Computed values

r2SCAN predicts that the (221) face of Pd3Sb (space group Pmma) has a vacuum work function of 4.74 eV.
r2SCAN gives the (101) surface of Y2ReC2 (space group Pnma) a vacuum work function of 3.31 eV.
r2SCAN+rVV10 gives the (01-11) surface of SnTe2 (space group P-3m1) a vacuum work function of 5.21 eV.
r2SCAN gives the (110) face of L12 TiIr3 a vacuum work function of 4.56 eV.
r2SCAN gives the (001) surface of SrRu2Ge2 (space group I4/mmm) a vacuum work function of 1.90 eV.
r2SCAN predicts that the (110) face of Mn2CoAl (space group F-43m) has a vacuum work function of 4.77 eV.
r2SCAN+rVV10 predicts that the (100) face of Ta5W (space group C2/m) has a vacuum work function of 3.96 eV.
r2SCAN gives the (121) face of Zr2Ti3Ge4 (space group Pnma) a vacuum work function of 4.31 eV.
r2SCAN+rVV10 gives the (11-20) surface of α-Zr (space group P63/mmc) a vacuum work function of 3.15 eV. As measured, Zr (α, P63/mmc) has a work function of 4.05 eV.
r2SCAN gives the (001) surface of Mg2Ag6Ga3 (space group P-1) a vacuum work function of 4.34 eV.
r2SCAN+rVV10 predicts that the (010) surface of RbSn3Te4 (space group Cmmm) has a vacuum work function of 4.28 eV.
r2SCAN gives the (101) face of SrRhAl4Si2 (space group P4/mmm) a vacuum work function of 3.08 eV.
r2SCAN gives the (221) face of Mo2OsB2 (space group Pnnm) a vacuum work function of 4.91 eV.
r2SCAN predicts that the (211) face of Ni3Si4 (space group Pnma) (spin-unpolarized) has a vacuum work function of 4.84 eV.
r2SCAN+rVV10 gives the (11-20) face of Pt2BiSb (space group P-6m2) a vacuum work function of 4.57 eV.
r2SCAN gives the (001) face of Ti3Si4 (space group Cmcm) a vacuum work function of 4.42 eV.